{"formula": "Cd5Mn3Se4Te4", "sg": "R3m, no. 160", "xc": "hybrid DFT (HSE06)", "remark": "not the ground state", "magnetic moment [μ_B/atom]": 0.94}
{"formula": "NaIrF6", "sg": "R-3, no. 148", "case": "+3% [1-100] uniaxial strain", "xc": "optB88-vdW", "magnetic moment [μ_B/atom]": 0.25}
{"formula": "Cr2MoFe", "sg": "R-3m, no. 166", "xc": "DFT-PBEsol", "magnetic moment [μ_B/atom]": 0.00}
{"formula": "MnBeGeSiAs4", "sg": "I-4, no. 82", "xc": "DFT-PBEsol", "magnetic moment [μ_B/atom]": 0.60}
{"formula": "CaMnSe2O8", "sg": "C2/m", "xc": "DFT (r2SCAN)", "magnetic moment [μ_B/atom]": 0.42}
{"formula": "FePt2Ni", "sg": "Cmmm, no. 65", "xc": "DFT (r2SCAN)", "magnetic moment [μ_B/atom]": 1.29}
{"formula": "Cu2MnSiSe2Te2", "sg": "Fmm2", "xc": "PBEsol+SOC", "magnetic moment [μ_B/atom]": 0.62}
{"formula": "TiVIr2O8", "sg": "Immm, no. 71", "xc": "PBEsol+U", "magnetic moment [μ_B/atom]": 0.09}
{"formula": "ScRuCo2C", "sg": "P4/mmm, no. 123", "case": "-2% isotropic strain within the (001) plane", "xc": "DFT (r2SCAN)", "magnetic moment [μ_B/atom]": 0.22}
{"formula": "MnAu2Ga", "sg": "Fm-3m", "case": "+2.4% uniaxial strain along [110], other dimensions held", "xc": "HISS", "magnetic moment [μ_B/atom]": 1.15}
{"formula": "GdSnC", "sg": "P4/nmm", "case": "on the lattice of GdSnO", "xc": "DFT-PBEsol", "magnetic moment [μ_B/atom]": 2.24}
{"formula": "FeIr2Rh", "sg": "I-4m2, no. 119", "case": "at 6 GPa", "xc": "mBEEF", "magnetic moment [μ_B/atom]": 0.85}